First-principles data

Within DFT (r2SCAN), Zr2Al4C5 in R-3m is found to have a width of the photon-energy range with indefinite permittivity of 0.00 eV, a C* of 21, a CIE L* of 66, a redness (a*) of 9, a b* component in CIE L*a*b* color space of 19 and a lowest plasma energy Ep over electric-field directions of 1.10 eV.